Simulation summary

r²SCAN with hybrid band edges predicts that an amorphous Al2O3/4H-SiC gate stack (remark: a learned potential made the glass) has a valence-edge offset (hole barrier) of 3.41 eV.
r2SCAN predicts that Pb3Cr on amorphous HfO2 (remark: a learned potential made the glass; this method failed a lab check: effective work function on HfO₂) has an effective work function (EWF) of 3.98 eV.
r²SCAN+rVV10 with HSE06 band edges gives rhombohedral SrCN2(01-12) deposited on monoclinic Ga2O3(100) a valence band step from Ga2O3 to SrCN2 of 1.35 eV and a conduction band step from Ga2O3 to SrCN2 of 1.59 eV.
r²SCAN+rVV10 with HSE06 band edges gives tetragonal WO3(001) deposited on cubic LaN(100) a valence band step from LaN to WO3 of -1.92 eV and a conduction band step from LaN to WO3 of -0.894 eV.
r²SCAN+rVV10 gives hexagonal WC(10-11) grown on orthorhombic Zr2Se(010) an interface separation energy of 3.35 J/m2, a d_min (film–substrate) of 2.33 Å and an interfacial contact potential of 0.462 eV.
r²SCAN+rVV10 with HSE06 band edges predicts that rhombohedral ZnCO3(10-14) deposited on orthorhombic ThS2(011) has a valence band step from ThS2 to ZnCO3 of -2.21 eV and a conduction band step from ThS2 to ZnCO3 of 1.98 eV.
r²SCAN+rVV10 gives the YF3(010)–AgMg(110) interface (remark: this method failed a lab check: a work of adhesion's change between two substrates) a work of interfacial separation per unit area of 0.410 J/m2, a work of adhesion Wad (at most 2γ_metal) of 0.407 J/m2 and a wetting angle of 129 deg.
r²SCAN+rVV10 predicts that monoclinic HfSe3(001) grown on triclinic HfZrO4(001) [baddeleyite (001)] has an interface separation energy of 0.400 J/m2, a d_min (film–substrate) of 3.00 Å and an interfacial dipole of -0.645 eV.
r²SCAN with HSE06 band edges gives Ru3Tc/amorphous ZrO2 (remark: a learned potential made the glass; doubtful) a p-type SBH of 3.53 eV.
r²SCAN+rVV10 with HSE06 band edges gives orthorhombic CaNb2O4(010) deposited on hexagonal MoSe2(0001) a valence band step from MoSe2 to CaNb2O4 of 1.18 eV and a conduction band step from MoSe2 to CaNb2O4 of 1.87 eV.
r²SCAN+rVV10 with HSE06 band edges gives hexagonal MgTe(10-10) deposited on rhombohedral CaPdF6(11-20), lattice match 3 a valence band step from CaPdF6 to MgTe of 3.00 eV and a conduction band step from CaPdF6 to MgTe of 1.68 eV.
r²SCAN+rVV10 gives Fddd TiGe2(001) on Pnnm FeP2(001), fit 3 a d_min (film–substrate) of 2.36 Å and an interfacial dipole of -0.889 eV.
r²SCAN+rVV10 gives orthorhombic NiSi(111) grown on cubic PbSe(100) a d_min (film–substrate) of 2.31 Å and an interfacial dipole of 0.403 eV.
r²SCAN+rVV10 with HSE06 band edges predicts that a monoclinic MoO2(010) contact to trigonal AgScSe2(10-12) (remark: this method failed a lab check: a barrier's change between two metals on one substrate) has an n-type SBH of 1.27 eV and a p-type SBH of 0.0827 eV.
r²SCAN+rVV10 gives rhombohedral GaF3(10-11) grown on cubic BaSe(100), lattice match 2 an interface separation energy of 0.976 J/m2, a d_min (film–substrate) of 2.31 Å and an interfacial dipole of 2.24 eV.
r²SCAN+rVV10 gives fcc Al(110) grown on orthorhombic InPO4(112) a d_min (film–substrate) of 1.78 Å and an interfacial dipole of -1.12 eV.
r²SCAN+rVV10 gives P4/mmm MnPt(001) on Fm-3m Al(100) an interface separation energy of 5.25 J/m2, a d_min (film–substrate) of 2.61 Å and an interfacial contact potential of 0.903 eV.
r²SCAN+rVV10 predicts that orthorhombic FeP2(010) grown on tetragonal Ca4Sb2O(001) has an interface separation energy of 0.930 J/m2, a d_min (film–substrate) of 2.77 Å and an interfacial dipole of 1.40 eV.
r2SCAN predicts that orthorhombic HfFeAl (Amm2, orthorhombic) (element: H) has a computed bandgap of the H-filled structure of 0.00 eV.
r²SCAN with HSE06 band edges gives Nb3Au/amorphous SiO2 (remark: a learned potential made the glass; doubtful) a p-type SBH of 4.98 eV.
r²SCAN+rVV10 gives cubic Si(110) grown on cubic SiGe(110) an interface separation energy of 3.38 J/m2, a d_min (film–substrate) of 2.36 Å and an interfacial dipole of 0.0408 eV.
r²SCAN+rVV10 predicts that tetragonal BaTiO3(110) grown on cubic ZnAl2O4(110), lattice match 2 has an interface separation energy of 2.79 J/m2, a d_min (film–substrate) of 1.82 Å and an interfacial dipole of -1.37 eV.
HSE06 + spin-orbit coupling gives CdSe/MgS0.3125Te0.6875 on ZnTe(001) a conduction band step from CdSe to MgS0.3125Te0.6875 of 1.53 eV, a valence band step from MgS0.3125Te0.6875 to CdSe of -0.221 eV, a computed band gap of CdSe of 1.38 eV and a computed band gap of MgS0.3125Te0.6875 of 2.69 eV.
r²SCAN+rVV10 with HSE06 band edges predicts that the ScOBr/WS2 vdW heterojunction has a conduction band step from WS2 to ScOBr of 0.532 eV.
r²SCAN+rVV10 with HSE06 band edges predicts that a fcc Au(111) contact to tetragonal BaS3(101), lattice match 2 (remark: this method failed a lab check: a barrier's change between two metals on one substrate) has an n-type SBH of 1.31 eV and a p-type SBH of 1.14 eV.
r²SCAN+rVV10 gives tetragonal CuAl2(101) grown on tetragonal K2HgO2(101), lattice match 4 (remark: this method failed a lab check: work of separation) an interface separation energy of 0.995 J/m2.
r²SCAN+rVV10 predicts that the SnSeS bilayer (remark: this method failed a lab check: work of separation) has a separation work of 0.253 J/m2.
r²SCAN+rVV10 with HSE06 band edges predicts that Pm-3m K3AuO(110) on Fd-3m Si(110) has a valence band step from Si to K3AuO of -0.803 eV and a conduction band step from Si to K3AuO of -0.512 eV.
HSE06 + spin-orbit coupling predicts that the interface of In0.3125Ga0.6875As0.875Sb0.125 with AlxGa1−xAs (x = 0.1875) on GaAs(001) has a conduction band step from In0.3125Ga0.6875As0.875Sb0.125 to Al0.1875Ga0.8125As of 0.398 eV, a valence band step from Al0.1875Ga0.8125As to In0.3125Ga0.6875As0.875Sb0.125 of 0.453 eV, a computed band gap of In0.3125Ga0.6875As0.875Sb0.125 of 0.684 eV and a computed band gap of Al0.1875Ga0.8125As of 1.53 eV.
r2SCAN gives the GaP(001)/MoSi2 interface an interfacial energy of 1.90 J/m2.
r²SCAN+rVV10 predicts that perovskite GdGaO3(001) grown on cubic CsHgF3(110) has an interface separation energy of 1.64 J/m2, a d_min (film–substrate) of 1.92 Å and an interfacial dipole of 0.614 eV.
r²SCAN+rVV10 predicts that orthorhombic HfSi(110) grown on hexagonal MoTe2(0001) (remark: this method failed a lab check: work of separation) has an interface separation energy of 0.676 J/m2.